DFT results

Sc2CO (space group R-3m)
functional: DFT-PBEsol
shear modulus: 124 GPa
Young's modulus: 301 GPa

yttrium gallium nitride Y3GaN (space group Pm-3m), (310) facet
functional: DFT-r2SCAN
surface energy: 1.40 J/m²